[HSE06 on r2SCAN geometries] β-Ga2O3:Ta (C2/m) with [Ta] = 1.6×10²¹ cm⁻³ (4.17% of the Ga sites), ordered array of neutral impurities, 6 nearest-neighbor O, pure host's r2SCAN lattice, spin-orbit coupling neglected (remark: not checked against measurements): calculated mean energy of the majority-spin Ta d level in the gap (above the valence band edge) = 3.65 eV, calculated bottom of the majority-spin Ta d level in the gap (above the valence band edge) = 3.61 eV, calculated top of the majority-spin Ta d level in the gap (above the valence band edge) = 3.70 eV, filling of the majority-spin Ta d level in the gap = 100 %, share on Ta of the majority-spin Ta d level in the gap = 78 %
[RPBE//rev-vdW-DF2] titanium monosilicide (TiSi) in Pnma, (111) surface, outer planes as cut: Ti/Ti/Si/Ti at depths of 0.0/0.3/0.5/0.7 Å, axes: 6.5 × 3.6 × 5.0 Å (remark: not checked against measurements): work function = 3.25 eV
[r2SCAN+rVV10] polar orthorhombic (Pca21) ZrO2 with Er on 18.8% of the cation sites and compensating vacancies on 4.69% of the O sites, stress-free, one quasi-random Zr26Er6O61 cell (remark: the polar phase is strongly distorted; a more distorted form of the stress-free polar phase is lower): effective coordination number of Er = 6.5, mean bond length of Er = 2.268 Å, effective coordination number of Zr = 6.5, mean bond length of Zr = 2.143 Å, effective coordination number of O = 3.4, mean bond length of O = 2.160 Å
[RPBE//rev-vdW-DF2] the reaction Ti(CH3CH(CH3)O)3(NH)* → Ti(CH3CH(CH3)OH)(CH3CH(CH3)O)2N* on N/Ti-terminated TiN(100) (remark: no saddle, and the path may rise further): energy of the proposed path's top above the adsorbed reactant = 1.41 eV
[harmonic transition-state theory on r2SCAN+rVV10//rev-vdW-DF2] reaction Zn(dmap)* → Zn* + dmap* on Ni(111), dmap: 1-dimethylamino-2-propoxide (remark: the same calculation in rev-vdW-DF2 missed its lab check on barriers): log10 of the forward rate constant in s⁻¹ (200 °C) = 5.8, log10 of the forward rate constant in s⁻¹ (300 °C) = 7.0, log10 of the forward rate constant in s⁻¹ (400 °C) = 7.9, log10 of the backward rate constant in s⁻¹ (300 °C, per site at unit coverages) = 6.8
[rev-vdW-DF2//r2SCAN+rVV10] amorphous TiO2 with 4.1 OH per nm², reaction Ru(EtCp)2 → Ru(EtCp)* + EtCp* (Ru(EtCp)2 = bis(ethylcyclopentadienyl)ruthenium), 1.46 nm² cell (remark: not checked against measurements; one patch of a glass that a learned potential made): reaction energy (from the separated reactants to the adsorbed products, with the surface annealed) = 0.74 eV
[DD-PBE0 on HSE06 geometries] α-quartz silicon(IV) oxide in P3221, Pt at an interstitial site, charge -1, spin 1/2, about C1 symmetry, nucleus: Pt with 1 Si at 2.20 Å and 2 O at 2.34 to 2.35 Å, part of the defect and with the most spin (remark: this charge is never the stable one): net spin on the atom (in its Voronoi cell) = 0.551 electrons
[r2SCAN meta-GGA] amorphous In-Ga-O with In:Ga = 2:1, In atom (neighbours O at 2.10, 2.12, 2.13 and 2.23 Å; H at 1.79 Å; nearest metal In at 3.27 Å; 1.79 Å from the defect) at an O vacancy holding one H (charge -1; as H on metal; the missing O was bonded to 2 In and 1 Ga; nearest metals In at 1.8 Å, In at 2.2 Å, Ga at 2.9 Å, Ga at 3.2 Å and Ga at 3.2 Å) (remark: such values missed their lab check, which had only other elements; a learned potential made the glass; it may ionize in a larger cell; metals trap two of the electrons, and in HSE06 such forms are almost never as stable as charge +1): quadrupole coupling C_Q of ¹¹⁵In = -200 MHz, field-gradient asymmetry η = 0.59